formula & space group & case & theory & remark & result \\
\hline
V_O in amorphous Al-Sn-Zn-O (Al:Sn:Zn = 1:2:4 at. ratio) & - & mean over sites, Fermi level at the conduction band minimum, against ½O$_{2}$ & HSE06 (relaxed in HSE06) & a learned potential made the glass; not checked against measurements & formation energy (charge +2) 3.92 eV; formation energy (charge 0) 3.26 eV \\
amorphous phase of In-Ga-Zn-O with 2:1:2 cation stoichiometry & - & O atom (bonded to 2 In and 1 Ga; to 2 In, 1 Ga and 1 Zn without the defect; 2.80 Å from the defect) at an O vacancy holding one H (charge +1; as H on metal; the missing O was bonded to 1 Ga and 3 Zn; nearest metals Zn at 2.0 Å, Zn at 2.2 Å, Ga at 2.3 Å, Zn at 2.7 Å and Zn at 3.3 Å) & LAK on r2SCAN geometries & such values missed their lab check; a learned potential made the glass & quadrupole coupling C_Q of ¹⁷O 2.20 MHz \\
reaction Co(iPr-amd)2* → Co(iPr-amd)* + iPr-amd* on Si-terminated CoSi2(111) precovered with 6.1 Co per nm² & - & 1.49 nm² cell, iPr-amd: N,N'-diisopropylacetamidinate & rev-vdW-DF2 & DFT didn't follow the whole path & Co-N distance in the transition state (breaking bond) 2.57 Å; magnitude of the transition state's imaginary frequency (rigid slab) 52 cm-1; net Bader charge on the adsorbate in the transition state -0.43 e; zero-point correction to the forward barrier -0.05 eV \\
elementary step CH$_{3}$CH(CH$_{3}$)OH* → CH$_{3}$C(CH$_{3}$)OH* + H* on PF$_{3}$-covered Mo(110) with 3.6 preadsorbed PF$_{3}$ per nm² & - & surface cell area 1.12 nm² & r2SCAN+rVV10//rev-vdW-DF2 & the same calculation in rev-vdW-DF2 missed its lab check on clean surfaces' barriers; any barrier to entering the layer is left out & energy of the transition state relative to the gas-phase reactant -0.55 eV \\
Al$_{0.67}$Sc$_{0.33}$N, layered hexagonal, buckling suppressed by constraint, cation-site dopants Ca (2.08%) and Ti (2.08%) & - & zero pressure, one Al$_{30}$Sc$_{16}$TiCaN$_{48}$ SQS & DFT-LDA & not checked against measurements & energy relative to the wurtzite phase 23.4 meV per formula unit \\
ZnTe & F-43m & Cd on Zn's site, in the growth that favours it most, with chemical potentials relative to the elements of -1.03 eV for Cd and -1.07 eV for Zn & r2SCAN+rVV10 with HSE06 band edges & not checked against measurements & formation energy with Fermi level at valence band top (charge 0) 0.11 eV; formation energy with Fermi level in mid gap 0.11 eV \\
hydroxylated HfO$_{2}$ (monoclinic) (-111), 2.3 terminal + 2.3 bridging OH/nm^2 & - & reaction Cr(CO)6 → Cr(CO)5* + CO (neutral ligand's displacement), 1.31 nm² surface cell & rev-vdW-DF2//r2SCAN+rVV10 & not checked against measurements; a more strongly bound state lies off this path & adsorption energy before reaction (negative if bound) -0.62 eV \\
clean Cu(111) surface & - & Pt atom (in C8H13Pt; bonded to 7 C, and to 3 Cu of the surface) of the adsorbed product of the step Pt(MeCp)Me3 → Pt(MeCp)Me2* + Me*, θ = 1.14 nm⁻² & RPBE ΔSCF on r2SCAN+rVV10 geometries & not checked against measurements; the product may have lower forms; less sure for a transition metal in a compound & core-level Pt 4f7/2 binding-energy shift (relative to Pt bonded to 8 C in gaseous Pt(MeCp)Me3, after adding the adsorbate-free surface's work function) -1.62 eV \\
amorphous phase of In-Ga-Zn-O with 3:2:1 cation stoichiometry & - & O atom (bonded to 1 In, 2 Ga and 1 Zn; 2.28 Å from the defect) at an O vacancy holding one H (charge +1; as H on metal; the missing O was bonded to 1 In, 2 Ga and 1 Zn; nearest metals Ga at 1.8 Å, In at 2.0 Å, Ga at 2.6 Å, Zn at 3.1 Å and Ga at 3.2 Å) & r2SCAN meta-GGA & not checked against measurements; a learned potential made the glass; without the cell's charged background, about 0.2 eV higher per unit of positive charge; with the core hole its sign may differ & initial-state O 1s binding-energy shift (relative to its element's mean in the defect-free film) 0.35 eV; initial-state O 1s binding-energy shift (relative to the same atom without the defect) 0.27 eV \\
(2×1)-reconstructed Si(100) surface with each dimer atom capped by a single H & - & gain peak (mostly the antisymmetric C-H stretch of CH3 bonded to O; the higher in wavenumber of 2 such) in the infrared difference spectrum (after less before, reacting groups only, field normal to the surface, 20 cm-1 line width) of the step Si-H* + SiPh(OMe)3 → Si-SiPh(OMe)2* + MeOH, cell area 1.2 nm² & r2SCAN+rVV10 & the product may have lower forms & harmonic wavenumber 3088 cm-1 \\
hydroxylated (0001) surface of α-Al$_{2}$O$_{3}$ with a bridging OH density of 15.3 nm⁻² & - & reaction O-AlEt2* + OH → O-AlEt(OH)* + Et (ligand's substitution by a radical; following O-H* + AlEt3 → O-AlEt2* + C2H6; the grafted Al is bonded to one O and one OH of the surface), 1.37 nm² surface cell & HSE06-D3(BJ)//r2SCAN+rVV10 & not checked against measurements & reaction energy (from the separated reactants to the separated products) -2.41 eV \\
bare β-Si3N4(0001) & - & C atom (in C8H21N2Si; bonded to 2 H, C and N; one of 4 alike) of reacted SiH2(NEt2)2 (split into C8H21N2Si (on N and Si) and H (on Si)), coverage 0.67 per nm² & r2SCAN on r2SCAN+rVV10 geometries & the surface is metastable, as it has a lower form; other products may be lower & Bader charge of C (ground state) 0.21 e; Bader charge of C (with the core hole, counting its charge) -0.78 e; adsorbate's gain of Bader electrons with the core hole (which overstates the charge transfer) 0.17; range of the initial-state C 1s shifts over the like atoms (highest less lowest) 0.38 eV \\
a-InGaZnO$_{4}$ cooled at a rate of 3 × 10¹² K/s & - & O atom (bonded to 2 In and 2 Zn at 1.88 to 2.43 Å), pristine, quenched model 6 & LAK on r2SCAN geometries & such values missed their lab check; a learned potential made the glass & quadrupole coupling C_Q of ¹⁷O 3.97 MHz \\
clean Ir(111) surface & - & band of the rock of CH3 bonded to N (the 2nd highest in wavenumber of 3 such; one mode per cell) at the reacting site after the step SiMe3* → SiMe2* + Me* (earlier: SiMe3(NMe2) dissociates at its bond to NMe2), cell area 1.0 nm² & rev-vdW-DF2 & such values missed their lab check in r2SCAN+rVV10; the product may have lower forms & harmonic wavenumber 1093 cm-1 \\
dissociation of adsorbed Rh(CH$_{2}$CHCH$_{2}$) into adsorbed Rh(CH$_{2}$CHCH) and H on Rh(100) & - & - & r2SCAN+rVV10//rev-vdW-DF2 & this method puts whole depositions too far uphill & reaction energy (each species adsorbed separately) -0.18 eV \\
3C-silicon carbide & F-43m & $\mathrm{Fe_{Si}}$ center, spin magnetic moments of 2 and 1 μB in charge states +2 and +1, respectively & HISS & the spin is unsure; this method missed its lab check & transition level above valence band (+2/+1) 0.17 eV; transition level below conduction band (+2/+1) 2.58 eV \\
gaseous AlCpMe2 & - & name: (cyclopentadienyl)dimethylaluminium & G0W0@ωB97X-D3(BJ)//ωB97X-D3(BJ) & not checked against measurements & binding energy of occupied level 14 (counted from the highest, with levels of like energy grouped) 27.5 eV \\
gallium phosphide (GaP) & - & $\mathrm{N_{P}}$-$\mathrm{V_{Ga}}$ associate, charge -1, spin 1, about C3v symmetry, nucleus: Ga with 4 P at 2.36 to 2.39 Å, 2.36 Å from the atom with the most spin, mean of 6 alike & PBEsol on HSE06 geometries & - & net spin on the atom (in its Voronoi cell) 0.022 electrons \\
second intermediate in the aqueous cleavage of the Si-H bond of SiH(OH)2-H by OH⁻ & - & 3 further explicit waters, etchant at 1 mol/L, associative path; at this point: with the bond broken and a new group on the center & ωB97M-V/SMD//B3LYP-D4 & - & intrinsic atomic orbital charge on the central Si 1.66 e; intrinsic atomic orbital charge on the leaving H -0.53 e \\
HCl-adsorbed GaAs(110) (surface density 2.2 HCl nm⁻², no preadsorbed species) & - & removal of one surface atom as GaCl(g), 1.35 nm² surface cell & RPBE//r2SCAN+rVV10 & not checked against measurements; an upper bound & removal energy (at the easiest site found, with any ligands taken from the surface) 1.52 eV \\
(0001) surface of GaN, three quarters of its topmost gallium atoms capped by NH$_{2}$ and the remainder by NH$_{3}$, following adsorption of 3.8 HF per square nanometer & - & 1.05 nm² surface cell & HSE06//r2SCAN+rVV10 & the polar slab has an unscreened field & shift of the vacuum level from the unmodified surface (against the potential deep in the slab) 0.28 eV \\
rutile TiO2 & P42/mnm & Pd on Ti's site, charge -1, spin 1/2, about D2h symmetry, nucleus: Ti with 6 O at 1.87 to 2.00 Å, 3.58 Å from the atom with the most spin, mean of 4 alike & HSE06 hybrid DFT & - & net spin on the atom (in its Voronoi cell) 0.026 electrons; net p spin on the atom (in its PAW sphere) 0.001 electrons; net d spin on the atom (in its PAW sphere) 0.026 electrons \\
zinc oxide (ZnO) & - & $\mathrm{Ag_{Zn}}$-$\mathrm{S_{O}}$ associate, charge 0, nearly C3v symmetry, local vibrational mode: the highest of 3, mainly a stretch of Ag-S, in a phonon gap & r2SCAN meta-GGA & its lab check passed, but had no case like this & harmonic wavenumber 350 cm-1; harmonic wavenumber (³⁴S in place of ³²S at the defect's S) 342 cm-1 \\
amorphous In-Ga oxide (In:Ga = 3:1) & - & In atom (bonded to 6 O at 2.12 to 2.29 Å), defect-free, quenched sample 6 & r2SCAN with semicore states & such values missed their lab check, which had only other elements; a learned potential made the glass & quadrupole coupling C_Q of ¹¹⁵In -182 MHz \\
*CH$_{2}$CH$_{2}$I + *O → *CH$_{2}$ICH + *OH on W(110) & - & - & harmonic transition-state theory on optB88-vdW//rev-vdW-DF2 & the same calculation in rev-vdW-DF2 missed its lab check on barriers; the path's real top is probably higher; only an estimate, as no saddle converged & log10 of the forward rate constant in s⁻¹ (200 °C, per site at unit coverages) 2.5; log10 of the forward rate constant in s⁻¹ (300 °C, per site at unit coverages) 4.5; log10 of the forward rate constant in s⁻¹ (400 °C, per site at unit coverages) 5.9 \\
amorphous Ga-Zn oxide (Ga:Zn = 1:2) & - & Zn atom (bonded to 4 O; 3.47 Å from the defect) at an O vacancy holding one H (charge -1; as H on metal; the missing O was bonded to 1 Ga and 2 Zn; nearest metals Zn at 1.4 Å, Ga at 1.6 Å, Zn at 2.3 Å, Zn at 3.2 Å and Zn at 3.3 Å) & r2SCAN meta-GGA & not checked against measurements; a learned potential made the glass; metals trap two of the electrons, and in HSE06 such forms are almost never as stable as charge +1; without the cell's charged background, about 0.2 eV higher per unit of positive charge; with the core hole its sign may differ & initial-state Zn 1s binding-energy shift (relative to its element's mean in the defect-free film) 0.15 eV; initial-state Zn 1s binding-energy shift (relative to the same atom without the defect) -0.17 eV \\
cubic SrTiO3 (Pm-3m) with Sn on 12.5% of the Ti sites (2.1×10²¹ cm⁻³) & - & periodic array of neutral dopants, at the undoped r2SCAN lattice & r2SCAN meta-GGA & not checked against measurements; forms that distort the whole host were lower & mean linear lattice strain if the cell were freed 0.516 %; linear lattice strain per dopant density 2.46 Å³; calculated change in the band gap from the dopants' lattice strain alone -0.035 eV \\
Ta substituting for Co at the coincidence interface of Si-terminated CoSi2(111) with Ta-terminated WC-type TaN(0001) & - & Γ = 1/0.86 atoms/nm², 7:12 interface supercell, twisted by 10.9°, TaN lattice strained -2.2% and -2.2% & RPBE & not checked against measurements; an idealized interface, with no sites tried inside the TaN & segregation energy from its most stable form, off the lattice sites beside an empty Co site, in bulk CoSi2 (negative if bound) (most stable site) -1.55 eV \\
lone Bi adatom on the bare (010) face of NiSi (space group No. 62 in the Pnma setting, b shortest) & - & - & r2SCAN+rVV10 & the thin slab distorts; the surface is metastable, as it has a lower form & distance to the nearest Ni atom (at its lowest site) 2.68 Å; height above the clean surface's outermost atom (at its lowest site) 1.66 Å; Bader charge (at its lowest site) 0.24 e; magnitude of its Hirshfeld spin moment (at its lowest site) 0.00 μB \\
monoclinic Al$_{7}$BN$_{8}$ & Cm & $\mathrm{Na_{Al}}$ center, ordered compound, not a random alloy, Wyckoff site 4b, 4 × N at d$_{avg}$ = 1.90 Å & r2SCAN meta-GGA & a lower state may be missing & unpaired electrons (charge -1) 1; unpaired electrons (charge -2) 0.0 \\
diffusion of the Ti vacancy along the (113) twin boundary in C54 TiSi2 & - & taking a as the shortest and c as the longest cell axis & r2SCAN meta-GGA & not checked against measurements & migration barrier (along [1-10]) 2.56 eV \\
tetragonal molybdenum disilicide (MoSi$_{2}$) & I4/mmm & $\mathrm{P_{i}}$ center, most stable position, P coordination: 4 Si + 4 Mo & r2SCAN meta-GGA & - & Bader charge of P -2.20 e; Bader volume of P 16.5 Å³ \\